First-principles data

A two-dimensional (2D) nanosheet of AgBrCl (P2_1/m) (2 ML) was studied in HSE06+D3(BJ), where its calculated VBM–CBM gap equals 0.0 eV.

A two-dimensional (2D) nanosheet of Mn2GeI6 (P-31m) (2 ML) was studied in HSEsol (remark: not the ground state), where its calculated VBM–CBM gap equals 3.4 eV.